Crystal & Case & Method & Remark & Result \\
\hline
amorphous In-Ga-Zn-O (In:Ga:Zn = 2:3:1) & O atom (bonded to 1 In and 2 Ga at 1.81 to 2.17 Å), no defects, quench #5 & HSE06 on r²SCAN geometries & such values missed their lab check; a learned potential made the glass & NQCC C_Q for ¹⁷O 6.12 MHz \\
amorphous Ga-Zn oxide (Ga:Zn = 5:1) & O atom (bonded to 3 Ga at 1.83 to 1.97 Å), defect-free, quenched sample 7 & DFT (r2SCAN) & such values missed their lab check; a learned potential made the glass & NQCC C_Q for ¹⁷O 5.32 MHz; electric-field-gradient (EFG) asymmetry η 0.29 \\
amorphous In-Ga-Zn-O (In:Ga:Zn = 1:2:1) & O atom (bonded to 1 Ga and 2 Zn; 3.65 Å from the defect) at an O vacancy holding one H (charge +1; as H on metal; the missing O was bonded to 1 In, 1 Ga and 1 Zn; nearest metals Ga at 1.8 Å, Zn at 2.3 Å, In at 2.6 Å, Ga at 3.2 Å and Zn at 3.3 Å) & LAK on r²SCAN geometries & such values missed their lab check; a learned potential made the glass & NQCC C_Q for ¹⁷O 4.76 MHz \\
amorphous Ga-Zn oxide (Ga:Zn = 2:1) & O atom (bonded to 3 Ga; 2.69 Å from the defect) at an O vacancy (charge +2; the missing O was bonded to 3 Ga; nearest metals Ga at 2.1 Å, Ga at 2.1 Å, Ga at 2.6 Å, Ga at 2.8 Å and Zn at 2.9 Å) & LAK on r²SCAN geometries & such values missed their lab check; a learned potential made the glass & NQCC C_Q for ¹⁷O 5.85 MHz \\